Calculated properties

cubic In1 Pd2 Ti1 (Fm-3m, cubic), (110) surface plane, 6.7 Å film by MS-B86bl -> density of states within about 0.2 eV of the Fermi energy 0.761 states/eV per atom
orthorhombic Hf3 In1 Ti1 (Cmcm, orthorhombic), (001) surface plane, 8.7 Å film by r²SCAN -> density of states within about 0.2 eV of the Fermi energy 1.062 states/eV per atom
orthorhombic B1 Rh2 (Pnnm, orthorhombic), (001) surface plane, 7.9 Å film by r²SCAN -> density of states within about 0.2 eV of the Fermi energy 0.925 states/eV per atom
tetragonal Mo1 Nb1 Ta1 W1 (P4mm, tetragonal), (110) surface plane, 11.3 Å film by GGA-PBEsol -> density of states within about 0.2 eV of the Fermi energy 0.805 states/eV per atom
tetragonal Au4 Nb1 (I4/m, tetragonal), (110) surface plane, 13.5 Å film by WC -> density of states within about 0.2 eV of the Fermi energy 0.637 states/eV per atom
orthorhombic Hf2 In3 Zr1 (Cmmm, orthorhombic), (010) surface plane, 19.7 Å film by GGA-PBEsol (remark: doubtful) -> density of states within about 0.2 eV of the Fermi energy 0.681 states/eV per atom
orthorhombic Gd1 Pd2 Si1 (Pnma, orthorhombic), (100) surface plane, 11.0 Å film by HSE -> density of states within about 0.2 eV of the Fermi energy 0.420 states/eV per atom, electron spin polarization in an energy window around EF -6.58 %, highest spin magnetic moment among all atomic sites 7.144 Bohr magnetons
hexagonal N1 Sc2 Sn1 (P63/mmc, hexagonal), (11-20) surface plane, 8.2 Å film by r²SCAN+SOC -> density of states within about 0.2 eV of the Fermi energy 0.566 states/eV per atom
SrAuP (I41md), (100) surface, 8.5 Å film by GGA-PBEsol -> density of states within about 0.2 eV of the Fermi energy 0.369 states/eV per atom
tetragonal Al1 Ta1 (I41/amd, tetragonal), (001) surface plane, 10.7 Å film by optB88-vdW -> density of states within about 0.2 eV of the Fermi energy 0.571 states/eV per atom
Ca2Pd2Ga (C2/c), (100) surface, 4.8 Å film by HSE (remark: doubtful) -> density of states within about 0.2 eV of the Fermi energy 0.495 states/eV per atom
hexagonal Au2 Ga2 Sb1 (P63/mmc, hexagonal), (0001) surface plane, 19.2 Å film by DFT-LDA (remark: doubtful) -> density of states within about 0.2 eV of the Fermi energy 0.268 states/eV per atom
monoclinic Al1 Cu5 Ni2 Pt2 (C2, monoclinic), (100) surface plane, 8.4 Å film by HISS -> density of states within about 0.2 eV of the Fermi energy 0.306 states/eV per atom
hexagonal Ca1 Cu2 Ge1 (P63/mmc, hexagonal), (10-10) surface plane, 3.6 Å film by HSEsol (remark: doubtful) -> density of states within about 0.2 eV of the Fermi energy 0.247 states/eV per atom
Rh2Pd (I4/mmm), (100) surface, 6.7 Å film by r²SCAN -> density of states within about 0.2 eV of the Fermi energy 1.984 states/eV per atom
tetragonal Mo2 Ta5 (I4/mmm, tetragonal), (100) surface plane, 4.8 Å film by GGA-PBEsol (remark: doubtful) -> density of states within about 0.2 eV of the Fermi energy 1.009 states/eV per atom
tetragonal Ag2 Ca1 Ge1 Si1 (I4mm, tetragonal), (100) surface plane, 8.5 Å film by r²SCAN (remark: doubtful) -> density of states within about 0.2 eV of the Fermi energy 0.349 states/eV per atom
CrCo2 (Cmcm) by HISS -> density of states within about 0.2 eV of the Fermi energy 0.608 states/eV per atom
tetragonal Co4 Cu1 (I4/m, tetragonal), (100) surface plane, 8.2 Å film by r²SCAN -> density of states within about 0.2 eV of the Fermi energy 0.762 states/eV per atom, electron spin polarization in an energy window around EF -60.57 %, highest spin magnetic moment among all atomic sites 2.103 Bohr magnetons
cubic Pt1 Rh1 Sc1 Zn1 (F-43m, cubic), (110) surface plane, 6.6 Å film by r²SCAN -> density of states within about 0.2 eV of the Fermi energy 0.349 states/eV per atom
tetragonal Ba1 La4 (I4/mmm, tetragonal) by GGA-PBEsol -> density of states within about 0.2 eV of the Fermi energy 1.544 states/eV per atom, Voigt–Reuss–Hill shear modulus 15.20 GPa, Hill-averaged Young's modulus 36.68 GPa, stiffness matrix element C11 48.47 GPa, stiffness matrix element C12 0.04 GPa, stiffness matrix element C13 13.54 GPa
Ti2Fe (I4/mmm), (110) surface, 6.3 Å film by HSE -> density of states within about 0.2 eV of the Fermi energy 0.571 states/eV per atom
tetragonal Ba4 Cu1 Zn1 (P4/mmm, tetragonal), (101) surface plane, 11.5 Å film by GGA-PBEsol -> density of states within about 0.2 eV of the Fermi energy 0.972 states/eV per atom
AgCu5 (Amm2), (010) surface, 6.6 Å film by GGA-PBEsol -> density of states within about 0.2 eV of the Fermi energy 0.275 states/eV per atom